First-principles data

Task: estimate the HSE06 hybrid DFT result for rhombohedral Zn<sub>2</sub>AsI (space group R3m).
Answer: calculated min. direct gap 1.184 eV

Q: What does DFT (PBEsol) give for monoclinic Ga<sub>3</sub>InSc<sub>2</sub>N<sub>6</sub> (space group Pm) (-1% biaxial strain in the (001) plane)?
A: The CBM effective mass is 0.23 mₑ.

Q: What does r2SCAN meta-GGA give for monoclinic YGa<sub>3</sub>N<sub>4</sub> (space group Cm)?
A: The ρ is 5.657 g/cm^3, the mean nearest-neighbour distance is 1.980 angstrom, the cell length a is 12.18 angstrom, the lattice parameter b is 3.335 angstrom, the c is 5.794 angstrom and the ∠(a, c) of the conventional cell is 117.9 °.

Q: What does r2SCAN meta-GGA give for LN-type SnZnO<sub>3</sub>?
A: The heat of formation is -1.8 eV per atom.

Task: estimate the MACE-MPA-0 (machine-learned potential) result for Ga2BiBr (space group P-6m2) (remark: doubtful: it includes the strain energy of another functional's geometry).
Answer: heat of formation -0.2 eV per atom

Q: What does TPSS give for tetragonal ZnSO<sub>4</sub> (space group I-4)?
A: The CBM effective mass is 0.61 mₑ.

Q: What does GW (G0W0@PBE) give for tetragonal CaLi<sub>2</sub>GeO<sub>4</sub> (space group I-42m) (-1.5% biaxial strain in the (001) plane, other dimensions held)?
A: The calculated band gap E<sub>g</sub> is 6.9 eV.

Q: What does r2SCAN+SOC give for a sheet of ordered WSe<sub>1.5</sub>Te<sub>0.5</sub> (+0.8% biaxial strain in its plane)?
A: The CBM effective mass is 0.40 mₑ.